Crystal & Space group & Case & Method & Remark & Result \\
\hline
Ge$_{3}$SeS$_{2}$ & P2$_{1}$/m & sulfur-on-germanium antisite (S$_{Ge}$), 2e site at (0.34, 0.25, 0.83), most favorable growth conditions for the defect & r2SCAN+rVV10 with HSE06 band edges & further charges may be stable & defect formation energy at the valence band maximum (q = 0) 1.84 eV; defect formation energy at the valence band maximum (q = -2) 2.13 eV \\
(1 0 0) Eu$_{3}$Ag$_{2}$ surface & P4/mbm & a half-occupied layer of Eu termination above Ag & DFT (r2SCAN) & - & isotropic part of the surface stress tensor (positive for tension) 0.4 N/m \\
CuHg$_{2}$GaSe$_{4}$ & I$\bar{4}$ & - & r2SCAN+rVV10 & - & V/N 25 Å³/atom \\
FeAl & P4/mmm & isolated Cu solute atom & DFT (r2SCAN) & it replaces Fe; with a chemical potential of -0.19 eV for the replaced atom & heat of solution with respect to the pure elemental solute -0.30 eV \\
AgIn$_{2}$SbTe$_{2}$ & Cmc2$_{1}$ & nitrogen at the tellurium position (N$_{Te}$), at the chemical potential limit most favorable to the defect & r2SCAN+rVV10 with HSE06 band edges & - & formation energy for E$_{F}$ in the middle of the band gap 2.30 eV \\
CaGaO(BO$_{3}$) & Ccc2 & magnesium at the gallium position (Mg$_{Ga}$) & r2SCAN with HSE06 band edges & further charges may be stable & number of unpaired spins in charge state 0 1; number of unpaired spins in charge state -1 0.00 \\
monoclinic HfO2 & P21/c & S on O's site next to W on Hf's site & hybrid DFT (HSE06) & a level of S_O–W_Hf may be missing & metastable (4+/5+) thermodynamic transition level above the valence band edge 0.52 eV; metastable (4+/5+) thermodynamic transition level below the conduction band edge 5.17 eV; metastable (3+/4+) thermodynamic transition level above the valence band edge 1.90 eV; metastable (3+/4+) thermodynamic transition level below the conduction band edge 3.78 eV; metastable (2+/3+) thermodynamic transition level above the valence band edge 1.08 eV; metastable (2+/3+) thermodynamic transition level below the conduction band edge 4.60 eV \\
(1 1 0) RbFeP$_{2}$O$_{7}$ surface & P2$_{1}$/c & O termination above a half-occupied layer of Rb$_{2}$O$_{2}$ and Rb & r2SCAN+U & - & shift of the outer O atoms toward the vacuum, relative to the slab midplane 0.02 Å \\
Tm$_{4}$O$_{4}$(BO$_{3}$)Cl & P2$_{1}$/c & fluorine at the oxygen position (F$_{O}$), 4e site at (0.08, 0.62, 0.59), most favorable growth conditions for the defect & r2SCAN with HSE06 band edges & - & defect formation energy at the valence band maximum (q = +1) -3.46 eV; defect formation energy at the valence band maximum (q = -1) 7.85 eV \\
Sn$_{x}$Nb$_{1-x}$Se$_{2}$ (x = 0.952) & P$\bar{3}$m1 & randomly mixed alloy & hybrid DFT (HSE06) & - & calculated energy gap 0.6 eV \\
Ti$_{5}$Ge$_{0.75}$Ga$_{2.25}$ & P6$_{3}$/mcm & randomly mixed alloy & DFT (r2SCAN) & - & site-averaged size of the atomic-sphere spin moment on titanium 0.19 μ_B \\
(0001) NASICON-type MnTi$_{4}$(PO$_{4}$)$_{6}$ surface & - & Ti termination above 3 O & r2SCAN+U & - & surface energy per unit area 0.9 J/m2 \\
zinc-blende InP & F-43m & S on P's site next to a vacancy of In & DFT (r2SCAN) & S_P–v_In can rearrange into a lower defect & (1-/0) thermodynamic transition level above the valence band edge 0.22 eV; (2-/1-) thermodynamic transition level above the valence band edge 0.47 eV \\
MgO & Fm-3m & N on O's site next to Na on Mg's site & PBE0 & - & pairing energy for N$_{O}^{3+}$ + Na$_{Mg}^{0}$ -> (N$_{O}$-Na$_{Mg}$)$^{3+}$ (> 0 is attractive) 2.27 eV; pairing energy for N$_{O}^{1+}$ + Na$_{Mg}^{1-}$ -> (N$_{O}$-Na$_{Mg}$)$^{0}$ (> 0 is attractive) 0.70 eV; pairing energy for N$_{O}^{0}$ + Na$_{Mg}^{1-}$ -> (N$_{O}$-Na$_{Mg}$)$^{1-}$ (> 0 is attractive) 0.15 eV; pairing energy for N$_{O}^{1-}$ + Na$_{Mg}^{1-}$ -> (N$_{O}$-Na$_{Mg}$)$^{2-}$ (> 0 is attractive) -0.92 eV \\
Y2O2Te & I4/mmm & Mg on Y's site & r2SCAN with HSE06 band edges & further charges may be stable & (1-/0) thermodynamic transition level above the valence band edge 0.37 eV; (1-/0) thermodynamic transition level below the conduction band edge 1.28 eV \\
α-Zr(HPO$_{4}$)$_{2}$·H$_{2}$O & - & vacant hydrogen site (Va$_{H}$), on the 4e position, fractional coordinates 0.31, 0.72, 0.83 & r2SCAN+rVV10 with HSE06 band edges & further charges may be stable; The perfect crystal gains by a distortion that a defect or a carrier set off in another calculation, so it is probably unstable at 0 K, and these numbers are for the undistorted form & number of unpaired spins in charge state 0 1; number of unpaired spins in charge state -1 0.00 \\
BaZn2Al2 & I4/mmm & (001) surface, ending in half a plane of Ba over Zn & DFT (r2SCAN) & - & isotropic part of the surface stress tensor (positive for tension) 0.4 N/m \\
Cu3TaTe4 & P-43m & Cu vacancy & r2SCAN+rVV10 with HSE06 band edges & - & (1-/0) thermodynamic transition level above the valence band edge 0.10 eV; (1-/0) thermodynamic transition level below the conduction band edge 1.62 eV \\
(0 0 1) Ce$_{4}$Tm$_{11}$S$_{22}$ surface & C2/m & S termination above S & DFT (r2SCAN) & - & shift of the outer S atoms toward the vacuum, relative to the slab midplane -0.56 Å \\
SrZnO$_{2}$ & Pnma & neutral vacant oxygen site (Va$_{O}$), 4c site (0.26, 0.25, 0.46), under O-rich conditions & DFT (r2SCAN) & - & E$_{form}$ 4.8 eV \\
BaMg$_{5}$Bi$_{4}$ & P$\bar{3}$m1 & magnesium interstitial (Mg$_{i}$) & hybrid DFT (HSE06) & further charges may be stable & (1+/2+) thermodynamic transition level above the valence band edge 0.56 eV; (1+/2+) thermodynamic transition level below the conduction band edge 0.03 eV; (0/1+) thermodynamic transition level above the valence band edge 0.59 eV; (0/1+) thermodynamic transition level below the conduction band edge 0.00 eV \\
(0 0 1) alpha-Sr$_{2}$Cu(BO$_{3}$)$_{2}$ surface & - & 2 O termination above SrB & DFT (r2SCAN) & - & surface energy per unit area 0.8 J/m2 \\
Sc12Fe6Sn & Im-3 & - & DFT (r2SCAN) & - & ΔE$_{f}$ -0.1 eV per atom \\
(0 0 1) orthorhombic NdFeO$_{3}$ surface & - & 2 O termination above O & r2SCAN+U & - & surface energy per unit area 1.4 J/m2 \\